Computed values

Formula  Space group  System  Method  Result
Al₂NP  P3m1  +1% biaxial strain parallel to (0001)  DFT-r2SCAN  strain energy 2.225 meV/atom; average in-plane normal stress (+ tensile, − compressive) 2.441 GPa
Sn₄SSe₃  P4/mmm  -  revTPSS  E_form -0.48 eV per atom